{"formula": "gaseous AlH2F", "case": "name: fluorodihydridoaluminium", "xc": "ωB97X-D3(BJ)", "Al–H interatomic distance (central atom to ligand) [angstrom]": 1.572, "d(Al–F) [angstrom]": 1.656, "F-Al-H bond angle [degrees]": 117, "H-Al-H bond angle [degrees]": 126}
{"formula": "gaseous AlH2Et", "case": "name: ethyldihydridoaluminium", "xc": "ωB97X-D3(BJ)", "Al–H interatomic distance (central atom to ligand) [angstrom]": 1.588, "Al–C interatomic distance (central atom to ligand) [angstrom]": 1.956, "smallest C–Al–H bond angle [degrees]": 120, "θ_max(C–Al–H) [degrees]": 121, "H-Al-H bond angle [degrees]": 119}